CsFe(CO₃)₂ [R-3] by DFT-r2SCAN → noncollinear stabilization energy relative to the most stable collinear configuration 3.5 meV per magnetic atom, stabilisation energy of non-collinear magnetic order at fixed crystal structure 3.8 meV per magnetic atom, energy gain of noncoplanar order over the lowest coplanar or collinear state 0.0 meV per magnetic atom, E(trial's own order) − E(lowest order found, collinear or not) 3.5 meV per magnetic atom, relative spin angle θ for the closest neighbors that are not collinear 120 °, resultant moment per magnetic site with spin orientations relaxed 0.00 μB
CoBe₃ [I4/mmm] by DFT-r2SCAN → bulk elastic modulus 156 GPa
ScRhAl [P-62m] by DFT-r2SCAN → calculated band-gap energy 0.0 eV
Os [P6₃/mmc] by DFT-r2SCAN → theoretical density 22.54 g/cc, cohesive energy per atom 8.12 eV per atom, density of states at the Fermi energy 0.581 per eV per atom [experiment: density 22.57 g/cm³ (hcp, 293 K), cohesive energy 783 kJ/mol, or 8.12 eV per atom (enthalpy of atomisation at 298 K)]